Calculations on a Si dangling bond backed by three Si atoms near the interface of SiO₂ on Si₀.₇₅Ge₀.₂₅(001) under strain to Si (0.8 Å into the Si0.75Ge0.25 from interface 2, total charge -1, reaction: Si-H + H in a bond of the channel → bare Si + H2) with DFT-r2SCAN (remark: one path at one site in one model; the bonds that change differ from those named; the reactants have a lower arrangement; the products have a lower arrangement; the same calculation in HSE06 missed its lab check) yield a reaction energy (final less initial state) of 0.37 eV.
With rev-vdW-DF2, we obtain for CNH on the N/Ti-terminated (100) surface of TiN a net Bader charge on the adsorbate of -0.32 e, a work function change on adsorption (one adsorbate per 1.07 nm²) of 0.23 eV and a highest harmonic wavenumber of the adsorbate of 3365 cm-1.
With ωB97M-V//ωB97X-D3(BJ), we obtain for cleavage of the WOCl₄–H₂O bond in gas-phase WOCl₄(OH₂) (remark: not checked against measurements) a bond dissociation energy at 0 K of 0.64 eV.
With HSE06-D3(BJ)//r²SCAN+rVV10, we obtain for the etch reaction ZnF2(s) + CH3OH(g) → ZnF(OCH3)(g) + HF(g) of ZnF₂ (bulk) (P42/mnm) (remark: only r2SCAN+rVV10 has a lab check's verdict) an overall reaction energy per atom removed of 2.94 eV.
Calculations on the etch reaction LaF3(s) + CH3OH(g) → LaF2(OCH3)(g) + HF(g) of bulk LaF3 (P-3c1) with HSE06-D3(BJ)//r²SCAN+rVV10 (remark: only r2SCAN+rVV10 has a lab check's verdict) yield an overall reaction energy per atom removed of 5.00 eV.
Calculations on a Ga_Si center in diamond cubic elemental silicon (N_defect = 1e20 cm^-3, charge state -1, free-carrier scattering omitted) with r²SCAN + T-matrix and Boltzmann transport (remark: this method missed its lab check on dopants that give free carriers) yield a mean phonon-defect scattering rate (1 THz) of 0.075 ns⁻¹, a mean phonon-defect scattering rate (1.5 THz) of 0.50 ns⁻¹, a mean phonon-defect scattering rate (2 THz) of 2.5 ns⁻¹, a mean phonon-defect scattering rate (3 THz) of 120 ns⁻¹, a mean phonon-defect scattering rate (4 THz) of 100 ns⁻¹ and a mean phonon-defect scattering rate (6 THz) of 64 ns⁻¹.
Calculations on an H atom (of a hydroxyl; nearest O at 0.966 and 2.33 Å; its O has Zn at 2.02 Å (which has 4 O), Zn at 2.16 Å (5 O), In at 2.31 Å (3 O)) at interstitial H (charge -1; as a hydroxyl; nearest metals Zn at 2.6 Å, Zn at 2.6 Å, In at 2.7 Å, Ga at 2.8 Å and Ga at 3.1 Å) in low-density a-InGaZnO₄ (ρ = 4.75 g/cm³) with LAK on r²SCAN geometries (remark: such values missed their lab check, which had only other elements; a learned potential made the glass; metals trap two of the electrons, and in HSE06 such forms are almost never as stable as charge +1) yield a quadrupole coupling C_Q of ²H of 0.303 MHz and a field-gradient asymmetry η of 0.04.
With transition-state theory on rev-vdW-DF2//r²SCAN+rVV10, we obtain for the reaction MoO2Br2 → MoO2Br* + Br* at a full inhibitor layer of (dimethylamino)trimethylsilane (bound by SiMe3(NMe2) → SiC5H14N* + ½ H2; 2.0 per nm²) on clean molybdenum (110) surface (supercell area 1.54 nm², p_gas = 10 Pa) (remark: not checked against measurements; its electronic state is in doubt; other bonds change too; the inhibitors move aside, over an unknown barrier; with estimated vibrations) a Arrhenius activation energy of the reaction from the adsorbed state (400 °C) of 0.72 eV, a log10 of the rate constant of the reaction from the adsorbed state in s⁻¹ (400 °C) of 7.9, a log10 of the reverse rate constant in s⁻¹ (400 °C) of 7.3 and a log10 of the forward rate per site in s⁻¹, ignoring the reverse reaction (400 °C) of 4.1.
Calculations on a C atom (bonded to H and 2 C; one of 2 alike) of gaseous pyrrole (isolated gas-phase molecule) with r²SCAN ΔSCF on r²SCAN+rVV10 geometries yield a core-level C 1s binding energy (from the vacuum level, calibrated to one measured line) of 289.88 eV, a core-level C 1s binding-energy shift (relative to C bonded to 4 H in gaseous CH4) of -0.96 eV, an initial-state part of the C 1s shift (relative to C bonded to 4 H in gaseous CH4) of 0.10 eV and a final-state (screening) part of the C 1s shift (relative to C bonded to 4 H in gaseous CH4) of -1.06 eV.
With DFT-r2SCAN, we obtain for an O atom (neighbours Ga at 1.82 Å (which has 3 O), Ga at 1.84 Å (4 O); 2.78 Å from the defect) at an O vacancy (charge 0; the missing O was bonded to 1 In and 2 Ga; nearest metals Ga at 1.6 Å, Ga at 1.7 Å, In at 2.0 Å, Ga at 3.0 Å and Ga at 3.3 Å) in a-InGaZnO (In:Ga:Zn = 1:4:1) (remark: not checked against measurements; a learned potential made the glass; with the core hole its sign may differ) an initial-state O 1s binding-energy shift (relative to its element's mean in the defect-free film) of -0.24 eV and an initial-state O 1s binding-energy shift (relative to the same atom without the defect) of -0.21 eV.
With rev-vdW-DF2, we obtain for SiI₃OC(CH₃)(CHC(CH₃)(O)) surface species on Co/Si-terminated CoSi(100) (remark: a lower, chelated state may have been missed) a zero-point energy change on adsorption of -0.05 eV, a net Bader charge on the adsorbate of -0.85 e, a work function change on adsorption (one adsorbate per 1.56 nm²) of -0.60 eV and a highest harmonic wavenumber of the adsorbate of 3070 cm-1.
Calculations on a C atom (in a molecule with no bond to the surface; bonded to 2 H, N and C; one of 4 alike) of intact adsorbed Hf(NEtMe)4 on a-SiO₂ (4.1 Si-CH₃/nm²) (0.69 nm⁻² coverage) with r²SCAN+rVV10 (remark: one small patch, and a learned potential made the glass) yield a bond length C-H of 1.10 Å, a bond length C-N of 1.45 Å, a bond length C-C of 1.53 Å and a height above the adsorbate-free surface's top heavy atom of 2.7 Å.
With RPBE//r²SCAN+rVV10, we obtain for the reaction O(surface) + 1/2 S2(g) → S(surface) + 1/2 O2(g) on initially bare wurtzite ZnO(10-10) after replacing 3.0 O per nm² with S (in-plane supercell area: 1.34 nm2) (remark: not checked against measurements) a mean reaction energy (from zero up to this coverage) of 0.50 eV.
With r²SCAN+rVV10, we obtain for an unsupported (110) nanosheet comprising 4 cationic layers of t-HfO₂ (P42/nmc) (bare slab constrained to its own symmetry, lateral cell dimensions optimized, areas based on the original cut, indices in the 3.6 × 3.6 × 5.2 Å basis) (remark: not checked against measurements) an energy of the crystal that it was cut from relative to the bulk monoclinic (P21/c) phase of 127.8 meV per cation.
With transition-state theory on rev-vdW-DF2//r²SCAN+rVV10, we obtain for the reaction [C4H9S]* + Ru(C6H6)(chd) → [C4H9S]Ru(C6H6)* + chd (Ru(C6H6)(chd) = (benzene)(1,3-cyclohexadiene)ruthenium) at a full inhibitor layer of butanethiol (bound by BuSH → C4H9S* + ½ H2; 5.7 per nm²) on bare Ru(0001) (1.57 nm² cell, gas at 10 Pa) (remark: not checked against measurements; from a constrained structure, not a true saddle; the final products' energy is unknown; with estimated vibrations) a log10 of the net rate per site in s⁻¹, ignoring competing reactions (150 °C) of -80.9, a log10 of the net rate per site in s⁻¹, ignoring competing reactions (250 °C) of -65.7 and a log10 of the net rate per site in s⁻¹, ignoring competing reactions (350 °C) of -55.3.
With DFT-PBEsol, we obtain for a single rhodium atom on the (111) face of platinum (not reacted with the substrate) (remark: the same calculation in r2SCAN+rVV10 missed its lab check) a binding energy against the free atom (positive if bound) of 4.80 eV.